DFT results

monoclinic CrMn4Ru in C2 | r2SCAN | resistivity times mean free path along worst axis 50.7 ×10⁻¹⁶ Ω m²
orthorhombic NaLiCr2Se4 in Imma | r2SCAN | formation energy -1.08 eV/atom
trigonal NaMgRhF6 in P-31c | r2SCAN | energy above hull 8 meV/atom | cohesive energy 4.27 eV/atom | density 3.84 g/cm³
tetragonal NaLuCr2O8 in I-4m2 | HSE06 | calculated band gap 3.45 eV
monoclinic Li2CeSe3 in C2/m | HSE06 | calculated band gap 1.82 eV
triclinic TlCu2MoCl8 in P-1 | r2SCAN+U+rVV10 | field gradient Vzz (Mo) -9.47 ×10²¹ V/m² | field gradient's asymmetry (Mo) 0.99 | quadrupole coupling size (Mo) 5.04 MHz | highest NQR line (Mo) 1.33 MHz
cubic HfTiIrCu in F-43m | r2SCAN | mean Bader charge (Hf) 1.65 e | mean Bader charge (Ti) 1.44 e | mean Bader charge (Ir) -2.40 e | mean Bader charge (Cu) -0.69 e
TaFeRhPt in Pmmm | r2SCAN | permittivity at 633 nm (ε1) 21 | permittivity at 633 nm (ε2) 40